Task: estimate the rev-vdW-DF2 result for the reaction CO* → C* + O* on Ru/Si-terminated CsCl-type RuSi(110) precovered with 6.2 CO per nm² (0.97 nm² cell) (remark: the surface itself rearranges).
Answer: C–O distance in the transition state, breaking bond 1.92 Å, rigid-slab imaginary frequency at the first-order saddle point, given as a positive number 362 cm⁻¹, net charge on the adsorbate at the saddle point (Bader partitioning) -2.66 e and zero-point vibrational energy correction to the forward reaction barrier -0.06 eV

Task: estimate the rev-vdW-DF2 result for dissociation of adsorbed CH2C(O)CHC into CH2CCHC* and O* on Al-terminated Ni2Al3(10-11).
Answer: C–O distance in the transition state, breaking bond 2.03 Å, rigid-slab imaginary frequency at the first-order saddle point, given as a positive number 407 cm⁻¹, net charge on the adsorbate at the saddle point (Bader partitioning) -4.44 e and zero-point vibrational energy correction to the forward reaction barrier -0.11 eV

Task: estimate the rev-vdW-DF2 result for the O-transfer step from adsorbed CHCO to the Ir(100) surface, CHCO* → CHC* + O*.
Answer: C–O distance in the transition state, breaking bond 1.89 Å, rigid-slab imaginary frequency at the first-order saddle point, given as a positive number 459 cm⁻¹, net charge on the adsorbate at the saddle point (Bader partitioning) -0.87 e and zero-point vibrational energy correction to the forward reaction barrier -0.05 eV

Task: estimate the rev-vdW-DF2 result for breakdown of CH3OH* into CH3* and OH* on an Mo(321) surface carrying a preadsorbed Cl layer of 7.2 atoms per nm² (1.11 nm² cell).
Answer: C–O distance in the transition state, breaking bond 2.08 Å, rigid-slab imaginary frequency at the first-order saddle point, given as a positive number 420 cm⁻¹, net charge on the adsorbate at the saddle point (Bader partitioning) -0.27 e and zero-point vibrational energy correction to the forward reaction barrier -0.13 eV

Task: estimate the rev-vdW-DF2 result for the reaction CH3OH* → CH3* + OH* on Ru(0001) precovered with 0.6 cymene per nm² (1.59 nm² cell, cymene: p-cymene).
Answer: C–O distance in the transition state, breaking bond 2.21 Å, rigid-slab imaginary frequency at the first-order saddle point, given as a positive number 432 cm⁻¹, net charge on the adsorbate at the saddle point (Bader partitioning) -0.38 e and zero-point vibrational energy correction to the forward reaction barrier -0.17 eV